At the SevenNet-l3i5 (machine-learned potential) level, HfScY in I4mm shows an elastic stiffness coefficient c44 of 19.13 GPa, a Hill-averaged Poisson ratio of 0.391, a longitudinal sound speed in the polycrystalline material of 3.660 km/s, a transverse acoustic velocity vT in polycrystalline form of 1.551 km/s and a Debye temperature from elastic constants of 176.4 K.